Calculated properties

Mn₆Co₆Ga₃Ge [R-3m, no. 166] | r²SCAN | mass per unit volume: 8.25 g/cm³ | energy above the convex hull of competing phases: 44 meV/atom | cohesive energy: 3.98 eV per atom | total density of states (TDOS) at E_F: 0.51 per eV per atom
Hf₂Zr₆Pd₃Ag [P4/mmm, no. 123] | r²SCAN | total magnetic moment per atom: 0.00 μB per atom
FeCo4 [I4/m] | r²SCAN | mean linear thermal expansion coefficient at 300 K within the full quasi-harmonic approximation (r2SCAN): 8.9 10⁻⁶/K | percentage of the positive CTE contribution offset by negative-Grüneisen modes at 300 K (r2SCAN): 0.00 %
Fe₂GaAl [Pmmm, no. 47] | r²SCAN | maximum local magnetic moment: 2.57 μ_B | saturation magnetization: 0.00 T | absolute DOS spin polarization at E_F: 0.00 % | E(lowest non-FM order) − E(FM): -31 meV per magnetic atom
Ga₂S₃ [R-3c, no. 167] | HSE | total magnetic moment per atom: 0.00 μB per atom
stannite Ag₂CdGeSe₄ [I-42m, no. 121], (001) surface plane | r2SCAN+rVV10 | IP: 5.26 eV
Ti₅Pd₄P₄ [I4/m, no. 87] | r2SCAN+DMFT at 600 K with a fixed double counting, paramagnetic | DMFT gap in the paramagnetic phase: 0.0 eV | mass renormalisation factor within DMFT: 1.15 | γ per formula unit (DMFT): 20.3 mJ/(mol K²) | DMFT instantaneous local magnetic moment: 1.6 μ_B | DMFT persistent local moment: 0.13 μ_B
Ca₂BN₂Cl [Pnma, no. 62] | r²SCAN | ΔH_f: -1.76 eV per atom